RhCo$_4$Pt$_3$ [C2/m, no. 12] was studied in WC (remark: doubtful: it includes the strain energy of another functional's geometry), where its E$_f$ equals 0.00 eV atom⁻¹.
Within PBEsol, KLiZnTe2 [I-4m2] is found to have an E$_f$ of -0.83 eV atom⁻¹.
Within r²SCAN, Sc$_3$Zn$_2$In [P4/mmm, no. 123] is found to have an E$_f$ of -0.47 eV atom⁻¹.
Within r²SCAN, GaAl$_3$AsPSb$_2$ [Cm, no. 8] is found to have an E$_f$ of -0.40 eV atom⁻¹.
Within r²SCAN, CeScSb [I4/mmm, no. 139] (remark: doubtful: it includes the strain energy of another functional's geometry) is found to have an E$_f$ of -0.91 eV atom⁻¹.
Within r²SCAN, MgCd$_4$O$_5$ [I4/m, no. 87] is found to have an E$_f$ of -1.57 eV atom⁻¹.
Ni2AuIn4 [R-3m] was studied in r²SCAN, where its E$_f$ equals -0.17 eV atom⁻¹.
GaAlPSb [Cm, no. 8] was studied in HSE06, where its E$_f$ equals -0.37 eV atom⁻¹.
Within WC, Al$_2$PBi [I-42d, no. 122] is found to have an E$_f$ of -0.21 eV atom⁻¹.
Within PBEsol, MoPtNi$_2$ [I-4m2, no. 119] is found to have an E$_f$ of -0.21 eV atom⁻¹.
Y6Ni6Al2Ga [Immm] was studied in PBEsol, where its E$_f$ equals -0.56 eV atom⁻¹.
Pt2Au3 [R-3m] was studied in PET-OMAD-S (machine-learned potential), where its E$_f$ equals 0.03 eV atom⁻¹.
Within PBEsol, Cu$_2$GeO$_3$ [Cc, no. 9] is found to have an E$_f$ of -0.88 eV atom⁻¹.
Within PBEsol, Hg$_2$Zn$_3$Se$_5$ [Imm2, no. 44] is found to have an E$_f$ of -0.47 eV atom⁻¹.
CsRbMgCrH$_6$ [P3m1, no. 156] was studied in SCAN+rVV10, where its E$_f$ equals -0.28 eV atom⁻¹.
Sr8Ag [I4/mmm] was studied in r2SCAN+D4, where its E$_f$ equals 0.04 eV atom⁻¹.
SrAlSi$_2$ [P-3m1, no. 164] was studied in PBEsol, where its E$_f$ equals -0.34 eV atom⁻¹.
Within MACE-MPA-0 (machine-learned potential), Ba2SiO4 [P21/m] is found to have an E$_f$ of -3.06 eV atom⁻¹. As measured, Ba2SiO4 (Pnma) has a formation enthalpy of -2287.8 kJ/mol (298 K).
Co$_2$Hf$_3$Si$_4$ [C2/m, no. 12] was studied in PET-OMat-S (machine-learned potential), where its E$_f$ equals -0.76 eV atom⁻¹.
Re$_3$Fe$_3$AlGa [Fmmm, no. 69] was studied in PET-OMat-S (machine-learned potential), where its E$_f$ equals 0.07 eV atom⁻¹.
Within vdW-DF3-opt2, V$_4$GeSiN$_2$ [P-6m2, no. 187] (remark: doubtful: it includes the strain energy of another functional's geometry) is found to have an E$_f$ of -0.87 eV atom⁻¹.
Within mBEEF, YScAlIn$_3$Te$_6$ [C2, no. 5] is found to have an E$_f$ of -0.75 eV atom⁻¹.
NbAl$_2$W$_{12}$ [I4/m, no. 87] was studied in SevenNet-l3i5 (machine-learned potential), where its E$_f$ equals -0.03 eV atom⁻¹.
SrAsP$_2$ [P-1, no. 2] was studied in PBEsol, where its E$_f$ equals -0.63 eV atom⁻¹.
Within r2SCAN+D3(BJ), Pt$_5$S$_3$Se$_5$Te$_2$ [P3m1, no. 156] is found to have an E$_f$ of -0.42 eV atom⁻¹.
Y$_2$Lu$_2$As$_2$SbBi [P2/m, no. 10] was studied in BEEF-vdW (remark: doubtful: it includes the strain energy of another functional's geometry), where its E$_f$ equals -1.14 eV atom⁻¹.
K$_2$Pd$_3$Te$_4$ [Fmmm, no. 69] was studied in optB88-vdW, where its E$_f$ equals -0.57 eV atom⁻¹.
Ag8SbAsP [C2] was studied in r²SCAN, where its E$_f$ equals 0.12 eV atom⁻¹.
Within HSE06, TiPo [P6$_3$/mmc, no. 194] (remark: doubtful: it includes the strain energy of another functional's geometry) is found to have an E$_f$ of -0.22 eV atom⁻¹.
Within rVV10, ZnPSeS$_2$ [C2/m, no. 12] is found to have an E$_f$ of -0.42 eV atom⁻¹.
RhPt5Pd4 [P4/mmm] was studied in HSE06 (remark: doubtful: it includes the strain energy of another functional's geometry), where its E$_f$ equals -0.03 eV atom⁻¹.
Within PBEsol, Hf6Ti6Al3In [Fmm2] is found to have an E$_f$ of -0.19 eV atom⁻¹.